Calculated properties

According to PBEsol, rhombohedral BaO₃Ti (+0.5% uniaxial deformation along [11-20]) has an E_strain of 0.107 meV/atom and a uniaxial normal stress (compression negative) of 0.786 GPa.
According to rev-vdW-DF2, InGaPAs (R3m) (-4.5% biaxial strain in the (0001) plane, other dimensions held) has an E_strain of 51.57 meV/atom and a half-trace of the in-plane stress tensor (compression negative) of -8.168 GPa.
According to PET-OMAD-S+D3(BJ) (machine-learned potential), tetragonal CdMgTe₂ (P-4m2, No. 115) (-1.2% biaxial strain parallel to (001)) has an E_strain of 0.822 meV/atom and a half-trace of the in-plane stress tensor (compression negative) of -0.349 GPa.
At the PET-OMAD-S (machine-learned potential) level, AlCV₂ MAX phase (P6₃/mmc, No. 194) (-1.5% biaxial strain parallel to (10-10)) shows an E_strain of 5.992 meV/atom and a half-trace of the in-plane stress tensor (compression negative) of -5.819 GPa.
According to SevenNet-0 (machine-learned potential), hexagonal Si₂Y (+2.4% uniaxial deformation along [1-100]) has an E_strain of -0.509 meV/atom and a uniaxial normal stress (compression negative) of -0.263 GPa.
At the r²SCAN level, monoclinic Cu₂S₃Si (+1.5% biaxial strain parallel to (001)) shows an E_strain of 4.253 meV/atom and a half-trace of the in-plane stress tensor (compression negative) of 2.559 GPa.
At the rVV10 level, trigonal Hf₂S₂Se₄Sn (P3m1, No. 156) (-1.5% biaxial strain parallel to (0001)) shows an E_strain of 4.899 meV/atom and a half-trace of the in-plane stress tensor (compression negative) of -2.131 GPa.
According to HSE06+D3, cinnabar-type HgO (+2.4% axial strain along [0001] at fixed cross-section) has an E_strain of 1.468 meV/atom and a uniaxial normal stress (compression negative) of 1.440 GPa.
According to MACE-MPA-0 (machine-learned potential), zincblende HgSe (F-43m, No. 216) (-0.5% uniaxial deformation along [111]) has an E_strain of 0.129 meV/atom and a uniaxial normal stress (compression negative) of -0.264 GPa.
According to r²SCAN+rVV10, rhombohedral GeSbScTe₄ (R3m, No. 160) (+3% biaxial strain parallel to (0001)) has an E_strain of 12.31 meV/atom and a half-trace of the in-plane stress tensor (compression negative) of 2.136 GPa.
At the PBEsol level, SrAg5 (P6/mmm) (+3% biaxial strain in the (11-20) plane) (remark: doubtful) shows an E_strain of 13.10 meV/atom.
According to rigid-ion Morse (force field), SrCaO2 (I41/amd) (+3% uniaxial strain along [110]) has an E_strain of 4.367 meV/atom and a uniaxial normal stress (compression negative) of 3.069 GPa.
At the r²SCAN+D4 level, trigonal CdMgO₃Zn (P-3m1, No. 164) (-3% uniaxial deformation along [0001]) shows an E_strain of 7.267 meV/atom and a uniaxial normal stress (compression negative) of -7.181 GPa.
At the LAK level, MgO (Fm-3m) (+2% uniaxial strain along [001], other dimensions held) shows an E_strain of 3.049 meV/atom and a uniaxial normal stress (compression negative) of 5.554 GPa.
According to rVV10, h-BN (P63/mmc) (+4.5% shear strain between [0001] and [1-100]) has an E_strain of 0.285 meV/atom and a shear stress σ_s of 0.217 GPa.
At the PBEsol+D3(BJ) level, monoclinic CaClO₂Sb (P2₁/m, No. 11) (+1% biaxial strain parallel to (001)) shows an E_strain of 0.926 meV/atom and a half-trace of the in-plane stress tensor (compression negative) of 0.977 GPa.
At the CHGNet 0.3.0 (machine-learned potential) level, cubic Ga₄PSb₃ (P-43m, No. 215) (-3% uniaxial deformation along [111]) shows an E_strain of 2.550 meV/atom and a uniaxial normal stress (compression negative) of -0.998 GPa.
At the r²SCAN level, tetragonal Ba₃O₄Pt (I4/mmm, No. 139) (+1% biaxial strain parallel to (001)) shows an E_strain of 3.403 meV/atom and a half-trace of the in-plane stress tensor (compression negative) of 2.951 GPa.
At the PBEsol level, hexagonal AlCOSc (P6₃mc, No. 186) (+1.6% axial strain along [1-100] at fixed cross-section) shows an E_strain of 2.974 meV/atom and a uniaxial normal stress (compression negative) of 5.351 GPa.
According to PBEsol, monoclinic Br₂CdCl₂K₂ (C2/m, No. 12) (-0.75% biaxial strain parallel to (001)) has an E_strain of 0.241 meV/atom and a half-trace of the in-plane stress tensor (compression negative) of -0.174 GPa.
At the PBEsol level, monoclinic Cd₂Hg₂Mg₂S₅Te (C2, No. 5) (+3% axial strain along [010] at fixed cross-section) shows an E_strain of 4.405 meV/atom and a uniaxial normal stress (compression negative) of 1.821 GPa.
According to PBEsol, rhombohedral B₂O₆PbSn (R-3, No. 148) (+3% axial strain along [0001] at fixed cross-section) has an E_strain of 3.870 meV/atom and a uniaxial normal stress (compression negative) of 3.369 GPa.
According to LDA, monoclinic BiIn₂LaTe₄ (P2/m, No. 10) (+3.6% equibiaxial strain in (001), other strain components zero) has an E_strain of 19.82 meV/atom and a half-trace of the in-plane stress tensor (compression negative) of 2.497 GPa.
According to SCAN, rhombohedral IrKS₂ (R3m, No. 160) (-1.5% uniaxial deformation along [0001]) has an E_strain of 1.373 meV/atom and a uniaxial normal stress (compression negative) of -1.421 GPa.
According to r²SCAN, ScNbO4 (Cmc21) (+2.4% biaxial strain in the (001) plane) has an E_strain of 12.26 meV/atom and a half-trace of the in-plane stress tensor (compression negative) of 6.289 GPa.
According to r²SCAN, cubic AlN (Fm-3m, No. 225) (+0.8% uniaxial deformation along [111]) has an E_strain of 1.123 meV/atom and a uniaxial normal stress (compression negative) of 5.723 GPa.
At the r²SCAN+rVV10 level, orthorhombic ClH₂HgN (Pmma, No. 51) (-0.5% uniaxial deformation along [010]) shows an E_strain of 0.029 meV/atom and a uniaxial normal stress (compression negative) of -0.084 GPa.
According to MACE-MPA-0 (machine-learned potential), hexagonal Hg₃Pt₂Sr (P6/mmm, No. 191) (strained +3.38% in shear between [0001] and [11-20]) has an E_strain of 2.492 meV/atom and a shear stress σ_s of 1.002 GPa.
At the TM level, rhombohedral AsInSeZn (R3m, No. 160) (+1% equibiaxial strain in (0001), other strain components zero) shows an E_strain of 1.772 meV/atom and a half-trace of the in-plane stress tensor (compression negative) of 1.261 GPa.
According to PET-OMat-S+D3(BJ) (machine-learned potential), TeZn (strained +1.5% in shear between [110] and [001]) has an E_strain of 0.567 meV/atom and a shear stress σ_s of 0.418 GPa.
At the PBEsol level, 2H-SeZn (+1% axial strain along [11-20] at fixed cross-section) shows an E_strain of 0.583 meV/atom and a uniaxial normal stress (compression negative) of 1.029 GPa.
At the PBEsol level, tetragonal AgBiOSe (P4/nmm, No. 129) (+1.5% biaxial strain parallel to (110)) shows an E_strain of 3.783 meV/atom and a half-trace of the in-plane stress tensor (compression negative) of 2.125 GPa.